Simulation summary

## Al3Y (P63/mmc), (N_i–v_Y) defect complex, in a hole beside the vacant site
r²SCAN results
remark: not checked against measurements
formation energy relative to that of another arrangement of the same pair: -0.25 eV
ΔE_f relative to the most stable N site (Al-rich limit set by E_f = 0 for a native defect): 0.23 eV
ΔE_f relative to the most stable N site (Y-rich limit set by E_f = 0 for a native defect): 3.77 eV
formation energy relative to the most stable N site, at the midpoint of the chemical potential range: 2.00 eV